compound	method	remark	Ea relative to separately adsorbed reactants [eV]
the reaction WCl6* + H* → WCl5* + HCl* on Si-terminated tetragonal WSi2(112)	optB88-vdW//rev-vdW-DF2	the same calculation in rev-vdW-DF2 missed its lab check; only an estimate, as no saddle converged	1.29